DFT results

compound, symmetry, theory, phonon contribution to the Helmholtz free energy (T = 50 K) [meV/atom], phonon contribution to the Helmholtz free energy (T = 100 K) [meV/atom], phonon contribution to the Helmholtz free energy (T = 200 K) [meV/atom], phonon contribution to the Helmholtz free energy (T = 298 K) [meV/atom], phonon contribution to the Helmholtz free energy (T = 600 K) [meV/atom], phonon contribution to the Helmholtz free energy (T = 1000 K) [meV/atom]
Ba₃LaInS₆, #167, r2SCAN+rVV10, 28, 24, 3, -29, -171, -419
Li2BaMg(PO4)2, P-3, DFT (r2SCAN), 86, 85, 78, 65, -8, -157
Mn(HSO4)2, P21/c, r2SCAN+U, 126, 124, 115, 100, 27, -117
KTl₂UI₆, #146, r2SCAN+U, 6, -8, -53, -111, -332, -685
TlSbTeSe, #160, r2SCAN+rVV10, 12, 2, -34, -83, -276, -592
NbVO₄, #12, r2SCAN+U, 71, 71, 63, 49, -29, -188
KZnBe₃F₉, #188, DFT (r2SCAN), 70, 68, 57, 38, -54, -230
YAu₂(SO₄)₄, #12, DFT (r2SCAN), 92, 90, 81, 65, -14, -170
C₅H₆LiN₃O₃, #14, r2SCAN+rVV10, 191, 190, 185, 176, 127, 22
olivine-type NaHoGeO₄, -, DFT (r2SCAN), 64, 62, 52, 34, -58, -235
gamma0-lithium magnesium orthosilicate, -, DFT (r2SCAN), 87, 87, 82, 71, 6, -133
Ag6MnGeS8, F-43m, DFT (r2SCAN), 30, 24, 0.0, -35, -183, -439
CoPt2O6, P-31m, r2SCAN+U, 71, 70, 62, 48, -32, -193
EuSn, Cmcm, DFT (r2SCAN), 15, 6, -26, -70, -250, -550
Sn3W(PO4)6, R3, DFT (r2SCAN), 94, 93, 85, 72, -1, -148
Cs₂Mn₃Te₄, #72, r2SCAN+rVV10, 18, 9, -22, -65, -240, -533
Sc2Ti2O7, C2/m, DFT (r2SCAN), 72, 71, 63, 49, -31, -191
AgAlGe₂O₆, #15, DFT (r2SCAN), 74, 71, 60, 41, -50, -225
Ca₁₁Fe₂N₁₀, #8, DFT (r2SCAN), 57, 56, 45, 27, -69, -251
Sm2MnTiO6, P21/c, r2SCAN+U, 59, 58, 47, 30, -63, -242
Ba₂MgO₃, #15, DFT (r2SCAN), 47, 44, 29, 4, -110, -319
Ni(VO)₂(PO₄)₂, #14, r2SCAN+U, 90, 89, 83, 70, 0.0, -145
K₃Y(BO₃)₂, #58, DFT (r2SCAN), 78, 75, 63, 44, -50, -228
ZrCrSi, #62, DFT (r2SCAN), 43, 41, 29, 6, -102, -305
CoB2O4, C2/c, r2SCAN+U, 112, 112, 108, 99, 47, -71
La₂CrO₆, #15, DFT (r2SCAN), 64, 62, 50, 30, -67, -252
Y3O4Br, Cmcm, DFT (r2SCAN), 54, 51, 39, 18, -84, -277
lanthanum orthotellurate, #19, DFT (r2SCAN), 62, 60, 49, 31, -63, -242
C₆H₄LiNO₃, #15, r2SCAN+rVV10, 182, 181, 175, 166, 116, 11
BaMoO₃(SeO₃), #14, DFT (r2SCAN), 66, 63, 50, 30, -68, -254
Cu₂In₂O₅, #33, DFT (r2SCAN), 60, 59, 49, 31, -60, -238
ScGaAl₂S₆, #15, DFT (r2SCAN), 45, 43, 29, 6, -105, -310